First-principles data

r2SCAN+rVV10 with HSE06 band edges run on 6H SiC(0001)B contacted by NbB2(0001) (remark: this method failed a lab check: a barrier's change between two metals on one substrate) finished: electron barrier = 0.58 eV, hole barrier = 2.33 eV
r2SCAN+rVV10 run on film of triclinic HfZrO4(001) on Fe(110) (remark: an idealized interface; this method failed its lab check) finished: inverse interface capacitance with frozen ions = -1.0 m²/F, added equivalent oxide thickness with frozen ions = -0.4 Å
r2SCAN+rVV10 run on film of Ti2N(210) on ZnO(10-10) finished: shortest distance across = 1.91 Å, interface dipole = -0.42 eV
DFT (r2SCAN) run on Ga on BeTe(001) finished: interface energy = 0.58 J/m²
r2SCAN+rVV10 run on P63/mmc Hf(10-11) on I4/mmm Pr2O2Te(103) finished: shortest distance across = 2.08 Å, interface dipole = 1.65 eV
r2SCAN+rVV10 with HSE06 band edges run on cubic PbTiO3(110)/trigonal Si3N4(10-10) heterostructure finished: valence offset (film less substrate) = -0.68 eV, conduction offset (film less substrate) = -4.11 eV
r2SCAN+rVV10 run on 2L-ScAgP2S6 finished: normal stiffness = 41.0 GPa/nm, shear stiffness = 14.5 GPa/nm, gap between the layers' outermost nuclei = 3.144 Å
r2SCAN+rVV10 run on CuZn(110) on YOF(0001) (rhombohedral oxyfluoride structure) finished: spacing = 2.54 Å